First-principles data

fluorinated wurtzite ZnO(10-10) slab, 11.9 F per nm², surface Zn atom (bonded to 2 O and F, and to Cl of the adsorbate; 1.2 Å below the adsorbate-free surface's top heavy atom) beside reacted SiMe3Cl (split into C3H9Si (on F) and Cl (on Zn)), coverage 0.75 per nm² by r2SCAN+rVV10 (remark: the surface is metastable, as it has a lower form; other products may be lower) -> shortest Zn–O bond length 1.90 Å, distance from Zn to its farthest bonded O neighbor 2.08 Å, Zn–F bond length 1.95 Å, Zn–Cl bond length to the adsorbate 2.29 Å
amorphous InGaZnO₄ with a surface OH density of 6.9 nm⁻², surface Zn atom (bonded to 3 O, and to N of the adsorbate; 1.0 Å below the adsorbate-free surface's top heavy atom) beside intact adsorbed (3-dimethylaminopropyl)dimethylindium, coverage 0.86 per nm² by r2SCAN+rVV10 (remark: one small patch, and a learned potential made the glass; the surface is metastable, as it has a lower form; partly dissociated, with a bond stretched by over 18%; a bond of the surface opens) -> shortest Zn–O bond length 1.93 Å, distance from Zn to its farthest bonded O neighbor 1.97 Å, Zn–N bond length to the adsorbate 2.14 Å